| Formula | Case | Theory | Remark | Result |
|---|---|---|---|---|
| amorphous In-Ga-Zn oxide (In:Ga:Zn = 3:2:1) | O atom (bonded to 2 In, 1 Ga and 1 Zn; 3.02 Å from the defect) at interstitial H (charge -1; as H on metal; nearest metals In at 1.9 Å, In at 2.2 Å, In at 2.7 Å, In at 2.8 Å and Ga at 2.9 Å) | HSE06 on r2SCAN geometries | such values missed their lab check; a learned potential made the glass; usually not the lowest form at this charge | ¹⁷O quadrupole coupling constant (C_Q) 3.94 MHz |
| indium zinc oxide (amorphous, 1 In per 5 Zn) | O atom (bonded to 1 In and 2 Zn; 3.22 Å from the defect) at an O vacancy (charge 0; the missing O was bonded to 1 In and 3 Zn; nearest metals Zn at 1.3 Å, Zn at 1.5 Å, Zn at 2.1 Å, In at 2.6 Å and In at 3.4 Å) | r2SCAN | such values missed their lab check; a learned potential made the glass; includes a lasting rearrangement of the glass; the sign means little, as η is near 1 | ¹⁷O quadrupole coupling constant (C_Q) -3.00 MHz; EFG tensor asymmetry 0.97 |
| amorphous In-Ga-Zn oxide (In:Ga:Zn = 2:3:1) | O atom (bonded to 4 In; 3.74 Å from the defect) at interstitial H (charge -1; as H on metal; nearest metals In at 1.8 Å, Zn at 1.9 Å, Ga at 2.3 Å, In at 2.6 Å and In at 3.5 Å) | r2SCAN | such values missed their lab check; a learned potential made the glass; usually not the lowest form at this charge; includes a lasting rearrangement of the glass; the sign means little, as η is near 1 | ¹⁷O quadrupole coupling constant (C_Q) -3.51 MHz; EFG tensor asymmetry 0.94 |
| In2O3 (amorphous) | O atom (neighbours In at 2.07 Å (which has 5 O), In at 2.12 Å (5 O), In at 2.17 Å (6 O), In at 2.29 Å (5 O); 2.72 Å from the defect) at interstitial H (charge -1; as H on metal; nearest metals In at 1.7 Å, In at 3.1 Å, In at 3.1 Å, In at 3.2 Å and In at 3.5 Å) | LAK on r2SCAN geometries | such values missed their lab check; a learned potential made the glass; usually not the lowest form at this charge; includes a lasting rearrangement of the glass | ¹⁷O quadrupole coupling constant (C_Q) -2.92 MHz; EFG tensor asymmetry 0.22 |
| In-Ga-Zn oxide (amorphous, 1:3:6 metal atomic ratio) | O atom (bonded to 4 Zn; 3.37 Å from the defect) at interstitial H (charge +1; as a hydroxyl; nearest metals Ga at 2.4 Å, Zn at 2.6 Å, Zn at 2.6 Å, Ga at 2.8 Å and Zn at 3.1 Å) | HSE06 on r2SCAN geometries | such values missed their lab check; a learned potential made the glass | ¹⁷O quadrupole coupling constant (C_Q) 2.28 MHz |
| indium gallium oxide (amorphous, 1 In per 2 Ga) | O atom (bonded to 1 In and 2 Ga; 2.38 Å from the defect) at interstitial H (charge -1; as H on metal; nearest metals In at 1.8 Å, Ga at 2.3 Å, Ga at 2.5 Å, In at 3.0 Å and In at 3.1 Å) | LAK on r2SCAN geometries | such values missed their lab check; a learned potential made the glass; usually not the lowest form at this charge | ¹⁷O quadrupole coupling constant (C_Q) 5.02 MHz |
| amorphous Ga-Zn oxide (Ga:Zn = 1:1) | O atom (bonded to 1 Ga and 3 Zn; 2.89 Å from the defect) at interstitial H (charge +1; as a hydroxyl; nearest metals Zn at 2.4 Å, Zn at 2.4 Å, Zn at 2.4 Å, Zn at 2.7 Å and Ga at 2.7 Å) | LAK on r2SCAN geometries | such values missed their lab check; a learned potential made the glass | ¹⁷O quadrupole coupling constant (C_Q) 3.36 MHz |
| indium zinc oxide (amorphous, 1 In per 2 Zn) | O atom (bonded to 2 In and 2 Zn; 3.61 Å from the defect) at an O vacancy (charge +2; the missing O was bonded to 4 Zn; nearest metals Zn at 2.0 Å, Zn at 2.4 Å, Zn at 2.8 Å, Zn at 2.8 Å and Zn at 3.1 Å) | HSE06 on r2SCAN geometries | such values missed their lab check; a learned potential made the glass; includes a lasting rearrangement of the glass | ¹⁷O quadrupole coupling constant (C_Q) 3.38 MHz |